PW91 run on orthorhombic TiSi3O8 in Cmmm (remark: doubtful) finished: conduction-band effective mass = 1.93 mₑ
DFT (PBEsol) run on famatinite Cu3SbS4 in I-42m, (001) plane strained biaxially by -0.75% finished: strain energy = 0.582 meV atom⁻¹, average in-plane stress (tensile positive) = -0.599 GPa
rev-vdW-DF2 run on cubic Rb2PdAgF6 in Fm-3m, cell parameters taken from K2PdAgF6 finished: theoretical E_g = 0.00 eV
DFT-LDA run on tetragonal ScSnSe2I in I-4m2 finished: volume = 31.9 A^3/atom
vdW-DF-cx run on rhombohedral Ca2SrP2O8 in R-3m, +1.2% [0001] uniaxial strain finished: reciprocal of the direction-averaged inverse hole effective mass = 1.953 mₑ
MACE-MPA-0+D3(BJ) (machine-learned potential) run on trigonal InGaSeTe in P-3m1, +2% biaxial (0001) strain at constant perpendicular cell length (remark: without LO-TO splitting) finished: highest Γ-point phonon frequency = 241 cm^-1
PBE+U run on tetragonal Eu2Os2RuGa10 in P4/mbm finished: formation energy = -0.29 eV per atom
DFT-LDA run on orthorhombic LiPd4Au2Cd in Pmmm finished: volumetric mass density = 12.99 g/cc, average nearest-neighbor distance ⟨d_NN⟩ = 2.716 Å, cell parameter a = 2.839 Å, b-axis lattice constant = 5.603 Å, lattice constant c = 7.548 Å, average nearest-neighbor distance at the 12-coordinate Pd site = 2.771 Å
GW (G0W0@PBE) run on diamond (C), (001) plane strained biaxially by -0.5% finished: theoretical smallest direct gap = 7.366 eV; vs measured: unstrained C (diamond, Fd-3m): smallest direct gap = 7.3 eV (298 K)
DFT (r2SCAN) run on trigonal Ru2Ni in P-3m1 finished: density of states within about 0.2 eV of the Fermi energy = 1.367 states/eV per atom, mean magnitude of the group velocity on the Fermi surface = 3.774 10⁵ m/s
DFT (PBE) run on HfTaCN in P3m1 finished: ρ_0λ within the basal plane = 30.10 10⁻¹⁶ Ω m², (ρλ)_c = 12.59 10⁻¹⁶ Ω m²
DFT (PBEsol) run on cubic Cd2Bi2O7 in Fd-3m finished: formation energy = -0.96 eV per atom
EAM (force field) run on tetragonal CoCuAl2 in P4/mmm, under 4 GPa (remark: without LO-TO splitting) finished: highest Γ-point phonon frequency = 304 cm^-1
SevenNet-l3i5 (machine-learned potential) run on monoclinic Fe3Co3Pd2Ni4 in Cm (remark: without LO-TO splitting) finished: highest Γ-point phonon frequency = 327 cm^-1
DFT-LDA run on tetragonal ZrSiO4 in I41/amd, +1.5% biaxial (001) strain at constant perpendicular cell length finished: theoretical smallest direct gap = 4.564 eV
PBEsol+U run on TiVO4 in Cm, +2.4% biaxial strain in the (010) plane finished: net magnetic moment μ = 0.17 Bohr magnetons per atom
DFT (r2SCAN) run on orthorhombic HfZrTi2Ge4Si4 in C222, -0.75% [010] uniaxial strain finished: density of states within about 0.4 eV of the Fermi energy = 0.326 states/eV per atom, strain energy = 1.024 meV atom⁻¹, stress along the uniaxial loading direction (positive for tension) = -2.454 GPa
PET-OMat-S (machine-learned potential) run on trigonal TiAlN2 in P3m1 finished: B_0 = 191 GPa
DFT (PBE) run on tetragonal Sr2TiSnO6 in P4/mmm, applied [110]–[001] shear of +2.25% (remark: doubtful) finished: reciprocal of the direction-averaged inverse hole effective mass = 1.155 mₑ
rev-vdW-DF2 run on BiMnS3 in C2/m finished: cell parameter a = 6.411 Å, b-axis lattice constant = 10.92 Å, lattice constant c = 6.577 Å, volumetric mass density = 5.525 g/cc, average nearest-neighbor distance ⟨d_NN⟩ = 2.408 Å, interaxial angle β in the conventional cell = 109.9 °
DFT (PBE) run on Zr3RuFe in P63/m finished: net magnetic moment μ = 0.00 Bohr magnetons per atom
DFT (PBEsol) run on zinc-blende ZnS in F-43m, +2.4% biaxial (001) strain at constant perpendicular cell length finished: ε_s = 9.6; vs measured: unstrained ZnS (sphalerite, F-43m): static permittivity = 8.3 (at 10^12 Hz)
DFT (r2SCAN) run on monoclinic PtPdSi2 in P21/m finished: density of states within about 0.2 eV of the Fermi energy = 0.228 states/eV per atom
DFT (PBEsol) run on monoclinic Ag3Cu2Cl5 in C2/m, (010) plane strained biaxially by -2% finished: longest Cl–X distance (X = first-shell neighbor) = 2.707 Å
r2SCAN+rVV10 run on 1T-TaSe2 finished: density of states within about 0.2 eV of the Fermi energy = 0.522 states/eV per atom, mean magnitude of the group velocity on the Fermi surface = 5.161 10⁵ m/s
DFT (PBEsol) run on tetragonal CdFe2O4 in I41/amd, +2% biaxial (001) strain at constant perpendicular cell length finished: largest atomic spin magnetic moment = 3.739 Bohr magnetons, strain energy = 8.163 meV atom⁻¹, average in-plane stress (tensile positive) = 5.842 GPa
DFT (PBEsol) run on trigonal As3Se2S in P-3m1, under 5 GPa finished: volume = 18.6 A^3/atom
DFT (r2SCAN) run on Rb4Pd3Ni3S8 in C2 finished: theoretical smallest direct gap = 1.241 eV
HSE06@PBE run on orthorhombic Pb3SeO6 in Cmcm, under 1.5 GPa finished: theoretical E_g = 3.09 eV
GFN1-xTB (tight binding) run on monoclinic ordered Sn0.2Si0.8C in Cm, -1% [010] uniaxial strain (remark: doubtful) finished: reciprocal of the direction-averaged inverse hole effective mass = 0.919 mₑ
DFT (PBEsol) run on monoclinic Fe7Rh4Ni3 in Pm, cell parameters taken from Fe7Co4Ni3 finished: average nearest-neighbor distance ⟨d_NN⟩ = 2.430 Å, average nearest-neighbor distance at the 12-coordinate Rh site = 2.501 Å
MACE-MPA-0 (machine-learned potential) run on monoclinic Na2PbO2 in C2/c finished: frequency of the lowest Γ-point optical mode (negative values denote imaginary frequencies) = -90.55 cm^-1